{"formula": "Hf2ZrIrN", "sg": "Cmcm, No. 63", "xc": "r²SCAN", "shear modulus G [GPa]": 92, "Young's modulus E [GPa]": 238}
{"formula": "AlVMoO7", "sg": "Pnma", "xc": "r²SCAN+U", "shear modulus G [GPa]": 41, "Young's modulus E [GPa]": 106}
{"formula": "BaPb2H2(CO3)2", "sg": "R-3m", "xc": "r²SCAN+rVV10", "shear modulus G [GPa]": 23, "Young's modulus E [GPa]": 60}
{"formula": "SrPd4Si4", "sg": "I4/m, No. 87", "xc": "r²SCAN", "shear modulus G [GPa]": 41, "Young's modulus E [GPa]": 110}
{"formula": "VSe", "sg": "P63/mmc", "xc": "r²SCAN", "shear modulus G [GPa]": 52, "Young's modulus E [GPa]": 128}
{"formula": "MgCdTe2", "sg": "Pmn2_1, No. 31", "xc": "r²SCAN+rVV10", "shear modulus G [GPa]": 13, "Young's modulus E [GPa]": 36}
{"formula": "Dy3Sb5O12", "sg": "I-43m", "xc": "r²SCAN", "shear modulus G [GPa]": 48, "Young's modulus E [GPa]": 118}
{"formula": "Hg5TeSe4", "sg": "I-4m2", "xc": "r²SCAN", "shear modulus G [GPa]": 13, "Young's modulus E [GPa]": 36}